First-principles data

With PBEsol ΔSCF on r2SCAN+rVV10 geometries, we obtain for a surface Y atom (bonded to 5 O, and to F of the adsorbate; 0.9 Å below the adsorbate-free surface's top heavy atom; one of 2 alike) beside reacted MoF6 (split into F5Mo (on O and Y) and F (on Y)) on clean (111) facet of bixbyite-structured Y$_2$O$_3$ (adsorption density 0.52 nm⁻²) (remark: its lab check passed, but had no case like this; other products may be lower; less sure for a transition metal in a compound) a ΔBE(Y 3d5/2) vs. the substrate peak of 0.34 eV.